α-quartz silicon dioxide, S-N pair (S_O–N_O), ground-state configuration in each charge state
functional: HSE06
remark: not checked against measurements
relaxation volume of the defect with charge +1, electron chemical potential at the VBM: -12.9 Å³
relaxation volume in charge state +1 with the Fermi level at the conduction band minimum: 4.0 Å³
linear strain dependence of the formation energy under in-plane biaxial tension on (001), defect charge +1, Fermi level pinned at the valence band edge: 89 meV/%
strain sensitivity of the defect formation energy under [100] uniaxial tensile stress, signed minimum over orientations (q = +1, Fermi level at VBM): -2 meV/%
formation energy change per unit tensile strain under [100] uniaxial stress, highest value over orientations, q = +1, E_F at the valence band maximum: 76 meV/%

monoclinic zirconium oxide [P21/c, no. 14], Mg-Cl pair (Mg_Zr–Cl_O), ground-state configuration in each charge state
functional: r²SCAN
remark: not checked against measurements
relaxation volume of the defect with charge -2, electron chemical potential at the VBM: 10.5 Å³
relaxation volume in charge state -2 with the Fermi level at the conduction band minimum: 10.2 Å³

monoclinic hafnium dioxide [P21/c, no. 14], Sn-Si pair (Sn_Hf–Si_Hf), ground-state configuration in each charge state
functional: HSE06
remark: not checked against measurements
relaxation volume in charge state 0: 2.0 Å³
rate of change of formation energy with (001) in-plane biaxial tensile strain at charge 0: 184 meV/%
strain derivative of the defect formation energy under uniaxial tension along [100], charge state 0: 50 meV/%

zinc-blende GaP [F-43m], Cd on Ga's site next to Zn on Ga's site, in its lowest form at each charge
functional: HSE06
remark: not checked against measurements
relaxation volume in charge state 0: 8.3 Å³
(dE_f/dε_∥)_min over orientations, (001) biaxial strain, tension positive, q = 0: -80 meV/%
upper bound over defect orientations of the formation energy change per unit tensile biaxial strain in the (001) plane, defect charge 0: 4 meV/%
strain sensitivity of the defect formation energy under [110] uniaxial tensile stress, signed minimum over orientations (q = 0): -67 meV/%
highest slope of formation energy vs. tensile strain among defect orientations, uniaxial stress along [110], charge 0: 71 meV/%

4H-silicon carbide, Mg-As pair (Mg_Si–As_Si), ground-state configuration in each charge state
functional: HSE06
remark: not checked against measurements
relaxation volume of the defect with charge -1, electron chemical potential at the VBM: 9.5 Å³
relaxation volume in charge state -1 with the Fermi level at the conduction band minimum: 9.1 Å³
linear strain dependence of the formation energy under in-plane biaxial tension on (001), defect charge -1, Fermi level pinned at the valence band edge: -230 meV/%
strain sensitivity of the defect formation energy under [100] uniaxial tensile stress, signed minimum over orientations (q = -1, Fermi level at VBM): -94 meV/%
formation energy change per unit tensile strain under [100] uniaxial stress, highest value over orientations, q = -1, E_F at the valence band maximum: -89 meV/%

Ge (germanium), vacancy-C pair (V_Ge–C_Ge), ground-state configuration in each charge state
functional: HSE06
remark: the spin is unsure
relaxation volume in charge state 0: -31.6 Å³
(dE_f/dε_∥)_min over orientations, (001) biaxial strain, tension positive, q = 0: 158 meV/%
upper bound over defect orientations of the formation energy change per unit tensile biaxial strain in the (001) plane, defect charge 0: 242 meV/%
strain sensitivity of the defect formation energy under [110] uniaxial tensile stress, signed minimum over orientations (q = 0): 15 meV/%
highest slope of formation energy vs. tensile strain among defect orientations, uniaxial stress along [110], charge 0: 222 meV/%

zinc-blende GaAs [F-43m], interstitial Fe, in its lowest form at each charge
functional: DD-r2SCAN
relaxation volume of the defect with charge +2, electron chemical potential at the VBM: 16.2 Å³
relaxation volume in charge state +2 with the Fermi level at the conduction band minimum: 52.6 Å³
linear strain dependence of the formation energy under in-plane biaxial tension on (001), defect charge +2, Fermi level pinned at the valence band edge: -87 meV/%
strain sensitivity of the defect formation energy under [110] uniaxial tensile stress, signed minimum over orientations (q = +2, Fermi level at VBM): -46 meV/%
formation energy change per unit tensile strain under [110] uniaxial stress, highest value over orientations, q = +2, E_F at the valence band maximum: -39 meV/%

β-Ga2O3 [C2/m], Zn on Ga's site next to interstitial Li, in its lowest form at each charge
functional: HSE06
remark: not checked against measurements
relaxation volume of the defect with charge +1, electron chemical potential at the VBM: 9.1 Å³
relaxation volume in charge state +1 with the Fermi level at the conduction band minimum: 16.5 Å³

theta-aluminium oxide, interstitial Ca atom (Ca_i), in the lowest-energy configuration along its migration path
functional: HSE06
remark: not checked against measurements
relaxation volume of the defect with charge +2, electron chemical potential at the VBM: 19.0 Å³
relaxation volume in charge state +2 with the Fermi level at the conduction band minimum: 33.5 Å³

AlN (aluminum nitride), S-S pair (S_N–S_N), ground-state configuration in each charge state
functional: r²SCAN
remark: the pair may not be bound; not checked against measurements
relaxation volume of the defect with charge +1, electron chemical potential at the VBM: 27.1 Å³
relaxation volume in charge state +1 with the Fermi level at the conduction band minimum: 33.8 Å³
linear strain dependence of the formation energy under in-plane biaxial tension on (001), defect charge +1, Fermi level pinned at the valence band edge: -391 meV/%
strain sensitivity of the defect formation energy under [100] uniaxial tensile stress, signed minimum over orientations (q = +1, Fermi level at VBM): -140 meV/%
formation energy change per unit tensile strain under [100] uniaxial stress, highest value over orientations, q = +1, E_F at the valence band maximum: -138 meV/%

wurtzite GaN [P63mc], S on N's site next to a vacancy of N, in its lowest form at each charge
functional: DD-r2SCAN
remark: the pair may not be bound; not checked against measurements
relaxation volume of the defect with charge +2, electron chemical potential at the VBM: 12.3 Å³
relaxation volume in charge state +2 with the Fermi level at the conduction band minimum: 24.4 Å³
linear strain dependence of the formation energy under in-plane biaxial tension on (001), defect charge +2, Fermi level pinned at the valence band edge: -267 meV/%
strain sensitivity of the defect formation energy under [100] uniaxial tensile stress, signed minimum over orientations (q = +2, Fermi level at VBM): -115 meV/%
formation energy change per unit tensile strain under [100] uniaxial stress, highest value over orientations, q = +2, E_F at the valence band maximum: -69 meV/%

ZnSe (zinc(II) selenide), Se-site As (As_Se), ground-state configuration in each charge state
functional: r²SCAN
remark: not checked against measurements
relaxation volume in charge state 0: 0.3 Å³
rate of change of formation energy with (001) in-plane biaxial tensile strain at charge 0: -1 meV/%
strain sensitivity of the defect formation energy under [110] uniaxial tensile stress, signed minimum over orientations (q = 0): -16 meV/%
highest slope of formation energy vs. tensile strain among defect orientations, uniaxial stress along [110], charge 0: 15 meV/%

NiSi2 (nickel disilicide) [Fm-3m, no. 225], Co on Ni's site near Ni on Si's site
functional: r²SCAN
remark: the real crystal may never be dilute in its defects; probably only metastable against splitting into two defects
defect relaxation volume (192-site supercell): -10.1 Å³
d_min(defect–Si): 2.20 Å
Bader charge of the Co defect atom: -1.06 e

rhombohedral LaAlO3 [R-3c], Hf on Al's site next to a vacancy of O, in its lowest form at each charge
functional: r²SCAN
remark: rough, as the host's stress is far from linear; not checked against measurements
relaxation volume of the defect with charge +1, electron chemical potential at the VBM: 12.2 Å³
relaxation volume in charge state +1 with the Fermi level at the conduction band minimum: 11.3 Å³
linear strain dependence of the formation energy under in-plane biaxial tension on (001), defect charge +1, Fermi level pinned at the valence band edge: -243 meV/%
strain sensitivity of the defect formation energy under [100] uniaxial tensile stress, signed minimum over orientations (q = +1, Fermi level at VBM): -85 meV/%
formation energy change per unit tensile strain under [100] uniaxial stress, highest value over orientations, q = +1, E_F at the valence band maximum: -37 meV/%

Si (silicon), Se-N pair (Se_Si–N_Si), ground-state configuration in each charge state
functional: DD-r2SCAN
relaxation volume of the defect with charge +1, electron chemical potential at the VBM: -16.4 Å³
relaxation volume in charge state +1 with the Fermi level at the conduction band minimum: -19.1 Å³
linear strain dependence of the formation energy under in-plane biaxial tension on (001), defect charge +1, Fermi level pinned at the valence band edge: 128 meV/%
strain sensitivity of the defect formation energy under [110] uniaxial tensile stress, signed minimum over orientations (q = +1, Fermi level at VBM): -26 meV/%
formation energy change per unit tensile strain under [110] uniaxial stress, highest value over orientations, q = +1, E_F at the valence band maximum: 145 meV/%

ordered Hf0.5Zr0.5O2 [Pc, no. 7], Y-Sr pair (Y_Hf–Sr_Hf), atomically ordered alloy, global-minimum geometry for each charge state q
functional: HSE06
remark: not checked against measurements
relaxation volume of the defect with charge -1, electron chemical potential at the VBM: 20.5 Å³
relaxation volume in charge state -1 with the Fermi level at the conduction band minimum: 18.8 Å³
linear strain dependence of the formation energy under in-plane biaxial tension on (001), defect charge -1, Fermi level pinned at the valence band edge: -314 meV/%
∂E_form/∂ε for [100] uniaxial loading with free lateral relaxation, tensile strain positive, charge -1, Fermi energy at the VBM: -103 meV/%